crystal, symmetry, case, method, result
Li5PS4Cl2, "Amm2, orthorhombic", -1% isotropic strain within the (001) plane, DFT-PBE, hole effective mass (harmonic mean over directions) 1.362 m0; E(ε) − E(0) 0.788 meV per atom; average in-plane stress (tensile positive) -0.674 GPa
LiNO3, R3m, -, rVV10, hole effective mass (harmonic mean over directions) 1.976 m0
Sc2LuAlO6, "P-6m2, hexagonal", +1.5% axial strain in the [0001] direction, DFT-PBEsol, hole effective mass (harmonic mean over directions) 1.082 m0; E(ε) − E(0) 1.537 meV per atom; uniaxial stress σ (positive in tension) 3.014 GPa
t-hafnium oxide, -, at 8 GPa, BLYP, hole effective mass (harmonic mean over directions) 1.201 m0